Calculated properties

löllingite-type ruthenium diarsenide, (001) face
functional: r²SCAN+rVV10
surface formation energy: 1.87 J m-2

(100)-oriented TbNi2Sb2 surface (P4/nmm)
functional: r²SCAN
remark: on (100), C next to Ni, H to Ni and Tb
r²SCAN co-adsorption energy of adjacent CH<sub>4</sub> fragments: 0.38 eV